Calculated properties

According to ωB97M-V//ωB97X-D3(BJ), gaseous Mo(EtCp)⁻ (septet, anion of: (ethylcyclopentadienyl)molybdenum) (remark: the singlet is spin-contaminated, so the true gap may differ much) has an electronic energy of the singlet relative to the septet of 0.65 eV.